DFT results

clean amorphous InGaZnO4 surface, surface Zn atom (bonded to 3 O, and to O of the adsorbate; 1.6 Å below the adsorbate-free surface's top heavy atom) beside reacted hexafluoroacetylacetone (enol) (split into C5HF6O2 (on In and Zn) and H (on O)), adsorbed at a surface density of 0.86 × 10¹⁴ per cm² | PBEsol ΔSCF on r2SCAN+rVV10 geometries (remark: its lab check passed, but had no case like this; one small patch, and a learned potential made the glass; other products may be lower) | Zn 2p3/2 CLS relative to the substrate component 0.36 eV
hydroxylated wurtzite ZnO(0001) (5.6 bridging OH/nm²), surface Zn atom (bonded to 3 O, and to O of the adsorbate; 1.4 Å below the adsorbate-free surface's top heavy atom) beside the adsorbed product of the step OH* + CF3COOH → O2CCF3* + H2O, adsorbed at a surface density of 0.92 × 10¹⁴ per cm² | PBEsol ΔSCF on r2SCAN+rVV10 geometries (remark: its lab check passed, but had no case like this; the slab has an unscreened polarization field; the slab's own field lowers the top's lines by roughly 0.2 eV against the substrate's; the product may have lower forms) | Zn 2p3/2 CLS relative to the substrate component 0.13 eV